First-principles data

ωB97M-V//ωB97X-D3(BJ) gives gaseous MoCp(allyl)(CO) (name: (allyl)(carbonyl)(cyclopentadienyl)molybdenum) (remark: a ground state's spin is unsure) a Mo 4d contribution to the hole orbital after ionisation without geometry relaxation of 73 %, a C 2p contribution to the hole orbital after ionisation without geometry relaxation of 14 %, an O 2p contribution to the hole orbital after ionisation without geometry relaxation of 7 % and an rms radius of the hole orbital for vertical ionization of 1.6 Å.
ωB97M-V//ωB97X-D3(BJ) predicts that gaseous MoCl2(OH) (name: dichloro(hydroxo)molybdenum) has a Mo 4d contribution to the hole orbital after ionisation without geometry relaxation of 69 %, a Cl 3p contribution to the hole orbital after ionisation without geometry relaxation of 28 % and an rms radius of the hole orbital for vertical ionization of 1.6 Å.
ωB97M-V//ωB97X-D3(BJ) gives gaseous Mo(CO)4(CNMe) (name: tetracarbonyl(methyl isocyanide)molybdenum) a Mo 4d contribution to the hole orbital after ionisation without geometry relaxation of 68 %, an O 2p contribution to the hole orbital after ionisation without geometry relaxation of 16 %, a C 2p contribution to the hole orbital after ionisation without geometry relaxation of 10 %, a N 2p contribution to the hole orbital after ionisation without geometry relaxation of 4 % and an rms radius of the hole orbital for vertical ionization of 1.8 Å.
ωB97M-V//ωB97X-D3(BJ) gives gaseous MoOCl(OEt) (name: chloro(ethoxo)oxomolybdenum) a Mo 4d contribution to the hole orbital after ionisation without geometry relaxation of 65 %, a Cl 3p contribution to the hole orbital after ionisation without geometry relaxation of 16 %, an O 2p contribution to the hole orbital after ionisation without geometry relaxation of 15 % and an rms radius of the hole orbital for vertical ionization of 1.6 Å.
ωB97M-V//ωB97X-D3(BJ) gives gaseous MoHF3 (name: trifluorohydridomolybdenum) a Mo 4d contribution to the hole orbital after ionisation without geometry relaxation of 77 %, a F 2p contribution to the hole orbital after ionisation without geometry relaxation of 19 %, a proportion of the orbital vacated on vertical ionisation lying outside the occupied shells of the free atoms of 4 % and an rms radius of the hole orbital for vertical ionization of 1.2 Å.
ωB97M-V//ωB97X-D3(BJ) predicts that gaseous MoClBr (name: bromochloromolybdenum) has a Mo 4d contribution to the hole orbital after ionisation without geometry relaxation of 64 %, a Br 4p contribution to the hole orbital after ionisation without geometry relaxation of 19 %, a Cl 3p contribution to the hole orbital after ionisation without geometry relaxation of 14 % and an rms radius of the hole orbital for vertical ionization of 1.7 Å.
ωB97M-V//ωB97X-D3(BJ) gives gaseous Mo(C6H6)(CO)3 (name: (benzene)tricarbonylmolybdenum) a Mo 4d contribution to the hole orbital after ionisation without geometry relaxation of 59 %, a C 2p contribution to the hole orbital after ionisation without geometry relaxation of 26 %, an O 2p contribution to the hole orbital after ionisation without geometry relaxation of 13 % and an rms radius of the hole orbital for vertical ionization of 1.9 Å.
ωB97M-V//ωB97X-D3(BJ) gives gaseous Mo(EtCp)(CO)2 (name: dicarbonyl(ethylcyclopentadienyl)molybdenum) (remark: spin-contaminated) a Mo 4d contribution to the hole orbital after ionisation without geometry relaxation of 71 %, a C 2p contribution to the hole orbital after ionisation without geometry relaxation of 18 %, an O 2p contribution to the hole orbital after ionisation without geometry relaxation of 7 % and an rms radius of the hole orbital for vertical ionization of 1.7 Å.
ωB97M-V//ωB97X-D3(BJ) predicts that gaseous MoF2Cl2 (name: dichlorodifluoromolybdenum) has a Mo 4d contribution to the hole orbital after ionisation without geometry relaxation of 62 %, a Cl 3p contribution to the hole orbital after ionisation without geometry relaxation of 21 %, a F 2p contribution to the hole orbital after ionisation without geometry relaxation of 13 %, a proportion of the orbital vacated on vertical ionisation lying outside the occupied shells of the free atoms of 4 % and an rms radius of the hole orbital for vertical ionization of 1.5 Å.
ωB97M-V//ωB97X-D3(BJ) predicts that gaseous Mo(CO) (name: carbonylmolybdenum) has a Mo 4d contribution to the hole orbital after ionisation without geometry relaxation of 63 %, a C 2p contribution to the hole orbital after ionisation without geometry relaxation of 19 %, an O 2p contribution to the hole orbital after ionisation without geometry relaxation of 17 % and an rms radius of the hole orbital for vertical ionization of 1.6 Å.
ωB97M-V//ωB97X-D3(BJ) gives gaseous MoH(CO)5 (name: pentacarbonylhydridomolybdenum) (remark: spin-contaminated) a Mo 4d contribution to the hole orbital after ionisation without geometry relaxation of 57 %, a C 2p contribution to the hole orbital after ionisation without geometry relaxation of 17 %, an O 2p contribution to the hole orbital after ionisation without geometry relaxation of 14 %, a H 1s contribution to the hole orbital after ionisation without geometry relaxation of 8 % and an rms radius of the hole orbital for vertical ionization of 1.8 Å.
ωB97M-V//ωB97X-D3(BJ) gives gaseous Mo(O)H2 (name: dihydridooxomolybdenum) a Mo 4d contribution to the hole orbital after ionisation without geometry relaxation of 60 %, a Mo 5s contribution to the hole orbital after ionisation without geometry relaxation of 23 %, a H 1s contribution to the hole orbital after ionisation without geometry relaxation of 10 %, an O 2p contribution to the hole orbital after ionisation without geometry relaxation of 4 % and an rms radius of the hole orbital for vertical ionization of 1.4 Å.
ωB97M-V//ωB97X-D3(BJ) gives gaseous MoCl4(NEt2) (name: tetrachloro(diethylamido)molybdenum) a Mo 4d contribution to the hole orbital after ionisation without geometry relaxation of 63 %, a Cl 3p contribution to the hole orbital after ionisation without geometry relaxation of 34 % and an rms radius of the hole orbital for vertical ionization of 1.7 Å.
ωB97M-V//ωB97X-D3(BJ) predicts that gaseous Mo(OAc)3 (name: tris(acetato)molybdenum) has a Mo 4d contribution to the hole orbital after ionisation without geometry relaxation of 80 %, an O 2p contribution to the hole orbital after ionisation without geometry relaxation of 14 % and an rms radius of the hole orbital for vertical ionization of 1.3 Å.
ωB97M-V//ωB97X-D3(BJ) predicts that gaseous MoCl2(NMe2) (name: dichloro(dimethylamido)molybdenum) has a Mo 4d contribution to the hole orbital after ionisation without geometry relaxation of 71 %, a Cl 3p contribution to the hole orbital after ionisation without geometry relaxation of 27 % and an rms radius of the hole orbital for vertical ionization of 1.6 Å.